DFT results

## SC16 GaAs (space group Pa3̄, no. 205), [110] axis strained uniaxially by +2%
GFN1-xTB (tight binding) results
energy relative to the unstrained cell: 2.149 meV/atom
uniaxial stress, positive in tension: 1.533 GPa

## RhCo₃Ag₃Cu (space group P4̄m2, no. 115), under biaxial strain of -2.25% in the (110) plane, other dimensions fixed
DFT-PBEsol results
remark: doubtful
energy relative to the unstrained cell: 18.05 meV/atom

## ZrFeCo₄ (space group F4̄3m, no. 216), under biaxial strain of -3.6% in the (001) plane, other dimensions fixed
CHGNet 0.3.0 (machine-learned potential) results
energy relative to the unstrained cell: 36.47 meV/atom
mean in-plane stress, positive in tension: -14.41 GPa

## Cu₄Cd₂HfSnS₈ (space group Amm2, no. 38), [100] axis strained uniaxially by +0.8%
DFT-r2SCAN results
energy relative to the unstrained cell: 0.268 meV/atom
uniaxial stress, positive in tension: 0.573 GPa